With HSE06, we obtain for a complex of a P substitutional on Ge and an Y substitutional on Ge in quartz-type GeO2 (charge +1, spin 1/2, about C1 symmetry, nucleus: Ge with 4 O at 1.73 to 1.81 Å, 1.81 Å from the atom with the most spin) (remark: a lower, rearranged state exists) a nuclear quadrupole coupling constant CQ of ⁷³Ge of -21.3 MHz, an EFG asymmetry parameter η of 0.69, an atomic spin population (Voronoi partitioning) of -0.008 electrons, a site-projected net spin of s character (PAW sphere) of -0.006 electrons, a p-orbital spin population in the atom's PAW sphere of -0.014 electrons and a Nd↑ − Nd↓ in the atom's PAW sphere of 0.005 electrons. Calculations on a complex of a F substitutional on O and a Ge substitutional on Al in corundum (Al2O3) (charge -1, spin 1/2, about C1 symmetry, nucleus: Ge with 2 O at 1.94 to 1.95 Å, part of the defect and with the most spin) with HSE06 (remark: this charge is never the stable one) yield a nuclear quadrupole coupling constant CQ of ⁷³Ge of 144 MHz, an EFG asymmetry parameter η of 0.05, an atomic spin population (Voronoi partitioning) of 0.556 electrons, a site-projected net spin of s character (PAW sphere) of 0.015 electrons, a p-orbital spin population in the atom's PAW sphere of 0.389 electrons and a Nd↑ − Nd↓ in the atom's PAW sphere of 0.003 electrons. Calculations on a complex of a Ge substitutional on Al and a Zn substitutional on Al in AlN (charge +1, spin 1/2, about C1 symmetry, nucleus: Ge with 4 N at 1.83 to 1.88 Å, part of the defect, 3.76 Å from the atom with the most spin) with HSE06 yield a nuclear quadrupole coupling constant CQ of ⁷³Ge of 13.4 MHz, an EFG asymmetry parameter η of 0.84 and an atomic spin population (Voronoi partitioning) of -0.001 electrons.